DFT results

Formula	Symmetry	System	Functional	a-axis lattice constant [angstrom]	c lattice constant [angstrom]	Mean dopant–neighbour distance over the 3 closest atoms [angstrom]	Atomic volume change ΔΩ/Ω0 [%]
SnSSe	P3m1	Cl substituting for S (site 3 of 3), 1 in 12	PBE+D3(BJ)	3.761	17.83	2.783	0.642